First-principles data

SnGeSc2Te5 in R3m was studied in optB88-vdW, where its atomic volume equals 32 Å^3/atom.

Within LAK, the Zr-Fe-Al compound ZrFe4Al8 in I4/mmm (magnetic ordering: ferromagnetic) is found to have a net spin moment of 0.5 μ_B/atom.

lead titanium oxide (PbTiO4) in Cmmm was studied in HSE06, where its calculated band gap E_g equals 2.4 eV.

A two-dimensional structure of gallium selenide (GaSe) was studied in PET-OMat-S (machine-learned potential), where its mean in-plane stiffness (2D Young's modulus) equals 63.15 N/m.

Within PBEsol, ruthenium cobalt nickel silicide (Ru2CoNi2Si10) in R3m (4 GPa) is found to have an atomic volume of 13 Å^3/atom.

Within HSE06@PBE, GeSi2N4 in Imma (under biaxial strain of +0.8% in the (001) plane) is found to have a calculated smallest valence-to-conduction band gap at the same k-point of 3.001 eV.

hexagonal Ni2In in P63/mmc (6 GPa) was studied in PBEsol (remark: doubtful), where its N(E) within ~0.2 eV of E_F equals 0.627 states/eV per atom.

sodium oxide (Na2O) in Fm-3m was studied in GW (G₀W₀@LDA), where its calculated smallest valence-to-conduction band gap at the same k-point equals 4.068 eV.